Relaxed structures from a DFT study of the gas-phase reaction Hf(N(CH3)2)3Cp + cyclo[OSiH2OSiH2] → Hf(OSiH2OSiH2(cyclo[CHCHCHCHCH]))(N(CH3)2)3; second reactant: a molecular model of a siloxane ring of two Si, surface modeled: silica

They can include metastable forms and fragments. Learned potentials proposed many of the starting structures.

A free molecule (11 C, 27 H, 1 Hf, 3 N, 2 O and 2 Si atoms, singlet), relaxed in ωB97X-D3(BJ):
46
pbc="F F F"
Hf -0.888 -0.635 0.769
C -2.302 0.675 -1.447
H -2.679 0.142 -2.341
H -1.216 0.821 -1.595
H -2.76 1.684 -1.437
N -2.565 -0.054 -0.219
C -3.972 -0.276 0.031
H -4.526 0.678 0.127
H -4.109 -0.838 0.968
H -4.45 -0.852 -0.786
C -1.281 -1.533 3.814
H -0.644 -2.313 4.277
H -2.259 -1.556 4.333
H -0.819 -0.554 4.015
N -1.426 -1.732 2.389
C -2.019 -3.01 2.038
H -3.044 -3.12 2.442
H -2.096 -3.114 0.938
H -1.417 -3.866 2.399
C 1.364 0.728 2.079
H 2.231 1.187 1.563
H 1.548 -0.363 2.105
H 1.374 1.083 3.127
N 0.106 1.022 1.414
C -0.183 2.436 1.324
H -0.245 2.905 2.325
H 0.596 2.981 0.753
H -1.146 2.596 0.816
O 0.3 -1.714 -0.413
Si 1.659 -2.454 -0.875
H 1.954 -3.609 0.009
H 1.528 -2.904 -2.285
O 2.943 -1.44 -0.761
Si 3.4 0.05 -1.268
H 4.205 0.655 -0.176
H 4.204 -0.043 -2.508
C 1.893 1.139 -1.621
H 1.286 1.159 -0.701
C 2.49 2.418 -2.089
H 3.012 3.127 -1.443
C 2.339 2.504 -3.44
H 2.724 3.301 -4.079
C 1.581 1.352 -3.908
H 1.321 1.156 -4.95
C 1.272 0.56 -2.844
H 0.714 -0.378 -2.869
